Computed values

- the reaction CH3CH(CH3)OH* → CH3CH(CH2)OH* + H* on Mo(110) precovered with 8.0 Cl per nm², 1.12 nm² cell: harmonic transition-state theory on RPBE//rev-vdW-DF2 (remark: the layer rearranges into a higher form than its reference, and a lower one may exist; the barrier may be too high, as the path starts above the reactants' lowest state; may be too fast, as any rise to the separated fragments isn't counted; the reactant is unbound in this method, so this means little) log10 of the forward rate coefficient in s⁻¹ at 200 °C -8.2, log10 of the forward rate coefficient in s⁻¹ at 300 °C -4.6, log10 of the forward rate coefficient in s⁻¹ at 400 °C -2.1
- the reaction AlHI* → AlH* + I* on Al-terminated D023-ZrAl3(110): harmonic transition-state theory on optB88-vdW//rev-vdW-DF2 (remark: the same calculation in rev-vdW-DF2 missed its lab check on barriers) log10 of the forward rate coefficient in s⁻¹ at 200 °C 12.2, log10 of the forward rate coefficient in s⁻¹ at 300 °C 12.3, log10 of the forward rate coefficient in s⁻¹ at 400 °C 12.4, log₁₀(k_−1/s⁻¹), reverse step, per site with θ = 1 for each reacting adsorbate, T = 300 °C 10.8
- SiH2Cl2* dissociating to SiH2Cl* + Cl* on Co/Si-terminated CoSi(100) at 3.2 Me-amd/nm², 1.56 nm² cell, Me-amd: N,N'-dimethylacetamidinate: harmonic transition-state theory on r²SCAN+rVV10//rev-vdW-DF2 (remark: the same calculation in rev-vdW-DF2 missed its lab check on clean surfaces' barriers; it may split as it lands; the layer has a lower arrangement that the search missed; the slab's lower magnetic state isn't used) log10 of the forward rate coefficient in s⁻¹ at 200 °C 8.4, log10 of the forward rate coefficient in s⁻¹ at 300 °C 8.8, log10 of the forward rate coefficient in s⁻¹ at 400 °C 9.0
- dissociation of adsorbed SiH3CH3 into adsorbed SiH2CH3 and H on the Si-terminated C54-TiSi2(111) surface precovered with 1.7 C6H6/nm², 1.82 nm² surface supercell: harmonic transition-state theory on RPBE//rev-vdW-DF2 (remark: an adsorbed state may be short-lived; the reactant is unbound in this method, so this means little) log10 of the forward rate coefficient in s⁻¹ at 200 °C 10.7, log10 of the forward rate coefficient in s⁻¹ at 300 °C 11.0, log10 of the forward rate coefficient in s⁻¹ at 400 °C 11.2
- the reaction WCl* → W* + Cl* on Si-terminated tetragonal WSi2(112) precovered with 4.8 I per nm², 1.24 nm² cell: harmonic transition-state theory on r²SCAN+rVV10//rev-vdW-DF2 (remark: the same calculation in rev-vdW-DF2 missed its lab check on clean surfaces' barriers; the saddle has no imaginary mode on a rigid slab; the surface itself rearranges; the layer rearranges into a higher form than its reference, and a lower one may exist) log10 of the forward rate coefficient in s⁻¹ at 200 °C 9.0, log10 of the forward rate coefficient in s⁻¹ at 300 °C 9.6, log10 of the forward rate coefficient in s⁻¹ at 400 °C 10.0
- HfSi(210) surface reaction SiHBr3* → SiHBr2* + Br* (Si-terminated slab, cell edges b < c < a): harmonic transition-state theory on r²SCAN+rVV10//rev-vdW-DF2 (remark: the same calculation in rev-vdW-DF2 missed its lab check on barriers; the barrier may be too low, as DFT didn't follow the whole path; it probably has a faster way to split) log10 of the forward rate coefficient in s⁻¹ at 200 °C 11.0, log10 of the forward rate coefficient in s⁻¹ at 300 °C 11.2, log10 of the forward rate coefficient in s⁻¹ at 400 °C 11.4, log₁₀(k_−1/s⁻¹), reverse step, per site with θ = 1 for each reacting adsorbate, T = 300 °C 2.6, log10 of the fraction of gas-phase collisions with the surface that lead to reaction at 300 °C 0.0
- surface reaction H2O_ads → OH_ads + H_ads on Ru(0001) with 2.9 × 10¹⁴ cm⁻² of preadsorbed PF3, 1.02 nm² surface supercell: harmonic transition-state theory on r²SCAN+rVV10//rev-vdW-DF2 (remark: the same calculation in rev-vdW-DF2 missed its lab check on clean surfaces' barriers) log10 of the forward rate coefficient in s⁻¹ at 200 °C 4.3, log10 of the forward rate coefficient in s⁻¹ at 300 °C 5.7, log10 of the forward rate coefficient in s⁻¹ at 400 °C 6.7, log₁₀(k_−1/s⁻¹), reverse step, per site with θ = 1 for each reacting adsorbate, T = 300 °C 1.5
- transfer of an acetylacetonate ligand from Rh(acac)(CO)* to the Rh(100) surface, leaving Rh(CO)*, acac: acetylacetonate: harmonic transition-state theory on optB88-vdW//rev-vdW-DF2 (remark: the same calculation in rev-vdW-DF2 missed its lab check on barriers) log10 of the forward rate coefficient in s⁻¹ at 200 °C 3.9, log10 of the forward rate coefficient in s⁻¹ at 300 °C 5.5, log10 of the forward rate coefficient in s⁻¹ at 400 °C 6.6, log₁₀(k_−1/s⁻¹), reverse step, per site with θ = 1 for each reacting adsorbate, T = 300 °C 8.7
- reaction AlH(CH3)2* → AlH(CH3)* + CH3* on Al-terminated γ-TiAl(110) precovered with 3.7 CH3CH(CH3)O per nm², 1.37 nm² surface supercell: harmonic transition-state theory on RPBE//rev-vdW-DF2 (remark: an adsorbed state may be short-lived; the layer rearranges into a higher form than its reference, and a lower one may exist; the search may have missed a lower arrangement of the layer; the barrier may be far too high, as the top wasn't joined to the reactant; no saddle, as the path falls straight to the products; further bonds break past the saddle) log10 of the forward rate coefficient in s⁻¹ at 200 °C 2.1, log10 of the forward rate coefficient in s⁻¹ at 300 °C 3.9, log10 of the forward rate coefficient in s⁻¹ at 400 °C 5.2
- surface dissociation step CH2CH* + * → C2H2* + H* on Co/Si-terminated CoSi2(110): harmonic transition-state theory on r²SCAN+rVV10//rev-vdW-DF2 (remark: the same calculation in rev-vdW-DF2 missed its lab check on barriers) log10 of the forward rate coefficient in s⁻¹ at 200 °C 7.3, log10 of the forward rate coefficient in s⁻¹ at 300 °C 8.2, log10 of the forward rate coefficient in s⁻¹ at 400 °C 8.9, log₁₀(k_−1/s⁻¹), reverse step, per site with θ = 1 for each reacting adsorbate, T = 300 °C 6.6
- surface dissociation step SiF2N(CH3)2* + * → SiFN(CH3)2* + F* on Si/Ti-terminated Ti5Si3(0001): harmonic transition-state theory on rev-vdW-DF2 (remark: this method missed its lab check on barriers; the program warned about an electronic state; the barrier may be too low, as DFT didn't follow the whole path) log10 of the forward rate coefficient in s⁻¹ at 200 °C 7.1, log10 of the forward rate coefficient in s⁻¹ at 300 °C 8.1, log10 of the forward rate coefficient in s⁻¹ at 400 °C 8.8, log₁₀(k_−1/s⁻¹), reverse step, per site with θ = 1 for each reacting adsorbate, T = 300 °C 0.2
- the reaction Ni(CH2CHCH2)2* → Ni(CH2CHCH2)* + CH2CHCH2* on Al/Ni-terminated NiAl(110) precovered with 6.4 CH3 per nm², 0.94 nm² cell: harmonic transition-state theory on rev-vdW-DF2 (remark: this method missed its lab check on clean surfaces' barriers; the barrier may be far too high, as the path may not begin at the reactant's lowest pose; the layer rearranges into a higher form than its reference, and a lower one may exist; may be too fast, as any rise to the separated fragments isn't counted) log10 of the forward rate coefficient in s⁻¹ at 200 °C -0.5, log10 of the forward rate coefficient in s⁻¹ at 300 °C 1.6, log10 of the forward rate coefficient in s⁻¹ at 400 °C 3.1, log10 γ (reaction probability per gas-phase collision with the surface, no blocking by the layer, 300 °C) -10.0
- CH2C(ads) → CH2(ads) + C(ads) on mixed-terminated (Al/Ru) RuAl(110): harmonic transition-state theory on r²SCAN+rVV10//rev-vdW-DF2 (remark: the same calculation in rev-vdW-DF2 missed its lab check on barriers; the slab's lower magnetic state isn't used) log10 of the forward rate coefficient in s⁻¹ at 200 °C -4.2, log10 of the forward rate coefficient in s⁻¹ at 300 °C -1.3, log10 of the forward rate coefficient in s⁻¹ at 400 °C 0.8, log₁₀(k_−1/s⁻¹), reverse step, per site with θ = 1 for each reacting adsorbate, T = 300 °C -1.8
- reaction Hf(N(CH3)2)3(Cp)* → Hf(CH3NCH2)(N(CH3)2)2(Cp)* + H* on Hf/N-terminated HfN(100): harmonic transition-state theory on optB88-vdW//rev-vdW-DF2 (remark: the same calculation in rev-vdW-DF2 missed its lab check on barriers) log10 of the forward rate coefficient in s⁻¹ at 200 °C 2.8, log10 of the forward rate coefficient in s⁻¹ at 300 °C 4.6, log10 of the forward rate coefficient in s⁻¹ at 400 °C 5.8, log₁₀(k_−1/s⁻¹), reverse step, per site with θ = 1 for each reacting adsorbate, T = 300 °C -6.3, log10 of the fraction of gas-phase collisions with the surface that lead to reaction at 300 °C 0.0
- decomposition of AlH3(N(CH3)3)* into AlH2(N(CH3)3)* and H* on Ir(111) with a preadsorbed Cl layer of 6.8 nm⁻², 1.03 nm² surface supercell: harmonic transition-state theory on r²SCAN+rVV10//rev-vdW-DF2 (remark: the same calculation in rev-vdW-DF2 missed its lab check on clean surfaces' barriers; an adsorbed state may be short-lived; it may split as it lands; the saddle has no imaginary mode on a rigid slab; may be too fast, as any rise to the separated fragments isn't counted) log10 of the forward rate coefficient in s⁻¹ at 200 °C 9.8, log10 of the forward rate coefficient in s⁻¹ at 300 °C 10.3, log10 of the forward rate coefficient in s⁻¹ at 400 °C 10.6
- Si3H8* → SiH3SiHSiH3* + H* over Si-terminated tetragonal MoSi2(112) in the presence of 4.0 N(CH3)2 per nm², 1.24 nm² surface supercell: harmonic transition-state theory on rev-vdW-DF2 (remark: this method missed its lab check on clean surfaces' barriers) log10 of the forward rate coefficient in s⁻¹ at 200 °C -0.3, log10 of the forward rate coefficient in s⁻¹ at 300 °C 1.7, log10 of the forward rate coefficient in s⁻¹ at 400 °C 3.1, log₁₀(k_−1/s⁻¹), reverse step, per site with θ = 1 for each reacting adsorbate, T = 300 °C 3.2, log10 γ (reaction probability per gas-phase collision with the surface, no blocking by the layer, 300 °C) -11.6